We ran r2SCAN meta-GGA on a (100)-oriented surface of Cu3Al intermetallic [C2/m, #12] and found that its surface energy is 1.52 J/m2.
When the (11-21) surface of NaLi2Ga9Sn3P12 [P3m1] is calculated with r2SCAN+rVV10 (remark: may be polar), the surface energy is 1.07 J/m2.
When the (210) surface of Al4GeAs3 [P-43m] is calculated with r2SCAN meta-GGA, the surface energy is 0.77 J/m2.
We ran r2SCAN meta-GGA on the (101) surface of NiZnAl4 [P4/nbm] (no spin) and found that its surface energy is 1.22 J/m2.
When LaAcO2Te(01-11) [P3m1, #156] is calculated with r2SCAN+rVV10, the surface energy is 0.57 J/m2.
When a (100)-oriented surface of RbSnBi intermetallic [I-42d, #122] is calculated with r2SCAN meta-GGA, the surface energy is 0.19 J/m2.
When a (110)-oriented surface of Sc3MgN (scandium magnesium nitride) [Pm-3m, #221] is calculated with r2SCAN meta-GGA, the surface energy is 1.83 J/m2.
When a (110)-oriented surface of löllingite (FeAs2) (without spin polarization) is calculated with r2SCAN meta-GGA, the surface energy is 1.66 J/m2.
We ran r2SCAN meta-GGA on the (112) surface of Al4C2SeS [I-4] (remark: may be polar) and found that its surface energy is 2.01 J/m2.
We ran r2SCAN+rVV10 on a (10-10)-oriented surface of Ba3N (barium nitride) [P6_3/mcm, #193] and found that its surface energy is 0.27 J/m2.
When a (201)-oriented surface of TlPb2InSe4 (thallium lead indium selenide) [Cmmm, #65] is calculated with r2SCAN meta-GGA, the surface energy is 0.21 J/m2.
When a (421)-oriented surface of MnFe6Co2 intermetallic [C2/m, #12] is calculated with r2SCAN meta-GGA, the surface energy is 2.41 J/m2.
When the (40-41) surface of Au3SbS3 [R3c] is calculated with r2SCAN meta-GGA (remark: may be polar), the surface energy is 0.43 J/m2.
When the (110) surface of BiFeO3 [Pna21] is calculated with r2SCAN+U, the surface energy is 0.73 J/m2.
When Mg4HgCd2ZnSb16(110) [P1, #1] is calculated with r2SCAN+rVV10, the surface energy is 0.38 J/m2.
When a (11-23)-oriented surface of BeHfO3 (beryllium hafnium oxide) [R-3c, #167] is calculated with r2SCAN meta-GGA, the surface energy is 1.44 J/m2.
When PbSn2GeTe4(11-2) [Cm, #8] is calculated with r2SCAN+rVV10, the surface energy is 0.39 J/m2.
We ran r2SCAN meta-GGA on NaCaTi2W2FeCo3As6(001) [Pm, #6] (without spin polarization) (remark: may be polar) and found that its surface energy is 1.01 J/m2.
We ran r2SCAN meta-GGA on the (120) surface of marcasite-type FeSe2 [Pnnm] (no spin) (remark: may be polar) and found that its surface energy is 1.26 J/m2.
We ran r2SCAN meta-GGA on the (10-11) surface of Sc3AsSe2 [R-3m] and found that its surface energy is 1.09 J/m2.
When a (102)-oriented surface of MgAl2Te4 (magnesium aluminum telluride) [I-4, #82] is calculated with r2SCAN+rVV10, the surface energy is 0.56 J/m2.
When a (100)-oriented surface of Ce3N4 (cerium nitride) [I-43d, #220] is calculated with r2SCAN meta-GGA (remark: may be polar), the surface energy is 1.28 J/m2.
We ran r2SCAN meta-GGA on the (110) surface of MnGa2SnN4 [I-42m] and found that its surface energy is 1.56 J/m2.
We ran r2SCAN+rVV10 on Mo3Sb2Te3(20-1) [C2/m, #12] and found that its surface energy is 0.19 J/m2.